Computed values

Crystal  Space group  Case  Method  DOS within ~0.4 eV of EF [states/eV per atom]
TiCuAu8  C2/m, #12  -  SG4  0.453
Nb5Ru  P4/mmm, #123  -  DFT-PBEsol  0.817
Pt8Al21  I41/a, #88  Pt-site Ni (Ni_Pt) (10-fold site), 1-in-16 replacement  MN12-SX  0.168
Pt2Pd3  I4/mmm, #139  neutral vacant Pd site (Vac_Pd) (next to 8 Pd and 4 Pt), 25 atoms/cell  HISS  0.997